scalar-relativistic LDA gives the H–Au pair (neutral atoms, isolated) (lowest-energy state found, with respect to the isolated atoms) (remark: not checked against measurements) an interaction energy (1.3 Å apart) of -3.084 eV.

scalar-relativistic LDA gives the Ar–Sb pair (neutral atoms, isolated) (lowest-energy state found, with respect to the isolated atoms) (remark: not checked against measurements) an interaction energy (3.25 Å apart) of 0.013 eV, an interaction energy (3.5 Å apart) of -0.032 eV and an interaction energy (3.75 Å apart) of -0.042 eV.

scalar-relativistic LDA predicts that the C–Nb pair (neutral atoms, isolated) (lowest-energy state found, with respect to the isolated atoms) (remark: not checked against measurements) has an interaction energy (0.9 Å apart) of 57.18 eV, an interaction energy (1 Å apart) of 30.45 eV, an interaction energy (1.1 Å apart) of 14.24 eV, an interaction energy (1.2 Å apart) of 4.696 eV, an interaction energy (1.3 Å apart) of -0.927 eV and an interaction energy (1.4 Å apart) of -4.173 eV.

scalar-relativistic Hartree-Fock predicts that the O–Cs pair (neutral atoms, isolated) (lowest-energy state found, with respect to the isolated atoms) (remark: not checked against measurements) has an interaction energy (1.8 Å apart) of 1.092 eV and an interaction energy (2 Å apart) of -0.375 eV.

scalar-relativistic MP2 gives the He–As pair (neutral atoms, isolated) (lowest-energy state found, with respect to the isolated atoms) (remark: not checked against measurements) an interaction energy (2.2 Å apart) of 0.566 eV, an interaction energy (2.4 Å apart) of 0.305 eV, an interaction energy (2.6 Å apart) of 0.160 eV, an interaction energy (2.8 Å apart) of 0.082 eV and an interaction energy (3 Å apart) of 0.040 eV.

scalar-relativistic Hartree-Fock predicts that the Ar–Hf pair (neutral atoms, isolated) (lowest-energy state found, with respect to the isolated atoms) (remark: not checked against measurements; lacks spin-orbit coupling, which matters here) has an interaction energy (1.6 Å apart) of 16.85 eV, an interaction energy (1.8 Å apart) of 8.513 eV, an interaction energy (2 Å apart) of 4.412 eV, an interaction energy (2.2 Å apart) of 2.426 eV, an interaction energy (2.4 Å apart) of 1.457 eV and an interaction energy (2.6 Å apart) of 0.955 eV.

scalar-relativistic Hartree-Fock gives the Ge–Se pair (neutral atoms, isolated) (lowest-energy state found, with respect to the isolated atoms) (remark: not checked against measurements) an interaction energy (0.25 Å apart) of 11017.5 eV, an interaction energy (0.3 Å apart) of 7180.3 eV, an interaction energy (0.35 Å apart) of 4757.8 eV, an interaction energy (0.4 Å apart) of 3309.5 eV, an interaction energy (0.45 Å apart) of 2382.7 eV and an interaction energy (0.5 Å apart) of 1730.6 eV.

scalar-relativistic LDA predicts that the Fe–In pair (neutral atoms, isolated) (lowest-energy state found, with respect to the isolated atoms) (remark: not checked against measurements) has an interaction energy (0.3 Å apart) of 8089.8 eV, an interaction energy (0.35 Å apart) of 5445.5 eV, an interaction energy (0.4 Å apart) of 3794.4 eV, an interaction energy (0.45 Å apart) of 2735.5 eV, an interaction energy (0.5 Å apart) of 2001.0 eV and an interaction energy (0.6 Å apart) of 1058.5 eV.

scalar-relativistic LDA gives the N–Pb pair (neutral atoms, isolated) (lowest-energy state found, with respect to the isolated atoms) (remark: not checked against measurements) an interaction energy (0.5 Å apart) of 920.2 eV, an interaction energy (0.6 Å apart) of 514.3 eV and an interaction energy (0.7 Å apart) of 298.6 eV.

scalar-relativistic PBE0 gives the Br–Nb pair (neutral atoms, isolated) (lowest-energy state found, with respect to the isolated atoms) (remark: not checked against measurements) an interaction energy (2.2 Å apart) of -3.468 eV.

scalar-relativistic LDA predicts that the Ne–Ga pair (neutral atoms, isolated) (lowest-energy state found, with respect to the isolated atoms) (remark: not checked against measurements) has an interaction energy (0.45 Å apart) of 837.5 eV, an interaction energy (0.5 Å apart) of 613.9 eV, an interaction energy (0.6 Å apart) of 351.3 eV, an interaction energy (0.7 Å apart) of 214.6 eV, an interaction energy (0.8 Å apart) of 131.7 eV and an interaction energy (0.9 Å apart) of 78.98 eV.

scalar-relativistic PBE0 gives an isolated pair of neutral Na and Ga atoms (lowest electronic state found, relative to the separate atoms) (remark: not checked against measurements) an interaction energy (1.6 Å apart) of 5.730 eV, an interaction energy (1.8 Å apart) of 3.001 eV, an interaction energy (2 Å apart) of 1.410 eV, an interaction energy (2.2 Å apart) of 0.404 eV, an interaction energy (2.4 Å apart) of -0.145 eV and an interaction energy (2.6 Å apart) of -0.416 eV.

scalar-relativistic Hartree-Fock predicts that the As–Cd pair (neutral atoms, isolated) (lowest-energy state found, with respect to the isolated atoms) (remark: not checked against measurements) has an interaction energy (2.2 Å apart) of 1.477 eV, an interaction energy (2.4 Å apart) of 0.598 eV and an interaction energy (2.6 Å apart) of 0.264 eV.

scalar-relativistic MP2 predicts that the Ga–Rb pair (neutral atoms, isolated) (lowest-energy state found, with respect to the isolated atoms) (remark: not checked against measurements) has an interaction energy (0.4 Å apart) of 3503.0 eV, an interaction energy (0.45 Å apart) of 2503.1 eV, an interaction energy (0.5 Å apart) of 1829.5 eV, an interaction energy (0.6 Å apart) of 1048.5 eV, an interaction energy (0.7 Å apart) of 579.4 eV and an interaction energy (0.8 Å apart) of 337.0 eV.

scalar-relativistic r²SCAN gives the He–Mn pair (neutral atoms, isolated) (lowest-energy state found, with respect to the isolated atoms) (remark: not checked against measurements) an interaction energy (3.25 Å apart) of 0.055 eV.

scalar-relativistic r²SCAN predicts that the Ti–In pair (neutral atoms, isolated) (lowest-energy state found, with respect to the isolated atoms) (remark: not checked against measurements; r2SCAN's free Ti atom has a configuration that isn't the lowest in CCSD(T)) has an interaction energy (1 Å apart) of 149.0 eV, an interaction energy (1.1 Å apart) of 100.1 eV, an interaction energy (1.2 Å apart) of 67.36 eV, an interaction energy (1.3 Å apart) of 45.35 eV, an interaction energy (1.4 Å apart) of 30.61 eV and an interaction energy (1.5 Å apart) of 20.74 eV.